Computed values

1. wurtzite aluminum nitride, (B_Al + v_N) complex, N↑ − N↓ equivalent to 1 μB at q = 0 and 0 μB at q = -1: HSE06 hybrid DFT (remark: a lower electronic state was found; such energies were too low in their lab check) vertical photoionization energy (electron release from charge -1) 2.70 eV, vertical emission energy if radiative (hole capture at charge -1) 2.89 eV
2. HfZrO4 (Pc), F on O's site next to interstitial H, on the O site with 1 Hf + 2 Zr neighbours at a mean 2.11 Å, net spin 1 μB at charge +1 and 0 μB at charge 0, in a metastable form at charge +1: r2SCAN meta-GGA (remark: one charge is never the lowest (negative U); the host also self-traps holes; such energies were too low in their lab check) vertical photoionization energy (hole release from charge +1) 3.03 eV
3. 4H-silicon carbide (P63mc, #186), (Si_C + v_C) complex, both on k sites of C, spin moment 1 μB in charge state -1 and 0 μB in charge state -2: HSE06 hybrid DFT (remark: the same atoms are lower as another defect; it has rearranged away from the named sites; such energies were too low in their lab check) vertical photoionization energy (electron release from charge -2) 0.88 eV, vertical emission energy if radiative (hole capture at charge -2) 2.26 eV
4. baddeleyite-type hafnia, (v_Hf + v_O) complex, O sublattice position coordinated by 3 Hf atoms, mean separation 2.08 Å, total spin magnetization 0 μB (charge state -2), 1 μB (charge state -3), metastable state of the -3 defect: DD-r2SCAN (remark: such values missed their lab check) vertical photoionization energy (electron release from charge -3) 2.44 eV
5. alpha-calcium fluoride, Y_Ca, total magnetization (μB): 1 for q = 0, 0 for q = -1, metastable minimum for q = -1: r2SCAN meta-GGA (remark: one charge is never the lowest (negative U); one charge would lose its carrier to a band; such energies were too low in their lab check) vertical photoionization energy (electron release from charge -1) 1.00 eV, vertical emission energy if radiative (hole capture at charge -1) 7.03 eV
6. c-silicon, (Sn_Si + C_i) complex, N↑ − N↓ equivalent to 0 μB at q = 0 and 1 μB at q = -1: HISS (remark: such values missed their lab check) vertical photoionization energy (electron release from charge -1) 0.24 eV, vertical emission energy if radiative (hole capture at charge -1) 1.18 eV, vertical photoionization energy (hole release from charge 0) 1.39 eV
7. monoclinic zirconium dioxide, Cu_Zr, N↑ − N↓ equivalent to 1 μB at q = 0 and 0 μB at q = -1: HSE06 hybrid DFT (remark: the spin is unsure; a lower electronic state was found; the host also self-traps holes; such energies were too low in their lab check) vertical photoionization energy (hole release from charge 0) 2.58 eV
8. beta-Ga2O3 (C2/m), Re on Ga's site, on the Ga site with 4 O neighbours at a mean 1.84 Å, net spin 0 μB at charge +4 and 1 μB at charge +3, in a metastable form at charge +3: HISS (remark: the host also self-traps holes; such values missed their lab check) vertical photoionization energy (hole release from charge +4) 3.16 eV
9. zinc-blende cadmium telluride, F_Te, N↑ − N↓ equivalent to 1 μB at q = 0 and 0 μB at q = -1: HSE06 hybrid DFT (remark: one charge is never the lowest (negative U); it has rearranged away from the named sites; such energies were too low in their lab check) vertical photoionization energy (electron release from charge -1) 1.07 eV, vertical emission energy if radiative (hole capture at charge -1) 0.43 eV
10. sapphire (aluminum oxide), Fe_i, N↑ − N↓ equivalent to 1 μB at q = -1 and 2 μB at q = -2: DD-r2SCAN (remark: one charge is never the lowest (negative U); the spin is unsure; a lower electronic state was found; such values missed their lab check) vertical photoionization energy (electron release from charge -2) 3.56 eV, vertical emission energy if radiative (hole capture at charge -2) 6.59 eV
11. wurtzite gallium nitride (P63mc, #186), (F_N + Mn_Ga) complex, N↑ − N↓ equivalent to 4 μB at q = 0 and 5 μB at q = -1: HISS (remark: one charge is never the lowest (negative U); may be a broken-symmetry spin state; it has rearranged away from the named sites; such values missed their lab check) vertical photoionization energy (electron release from charge -1) 2.10 eV, vertical emission energy if radiative (hole capture at charge -1) 1.96 eV